Calculated properties

With HSE06, we obtain for Cu substituting for Mg in MgCd2HgTe4 (Pm) (1 in 4) a calculated width of the largest electronic gap close to EF of 1.136 eV and a calculated HOMO-LUMO gap of 0.000 eV.

With HSE06, we obtain for Te substituting for S (next to 4 Cd) in BeCd4S5 (I-4) (1 in 15) a calculated width of the largest electronic gap close to EF of 2.432 eV and a calculated HOMO-LUMO gap of 2.432 eV.